Calculated properties

HSEsol predicts that the (100) surface of CaTaNO2 (I4/mcm) (10.9 Å film) (remark: doubtful: it includes the strain energy of another functional's geometry) has a surface energy σ of 1.34 J/m².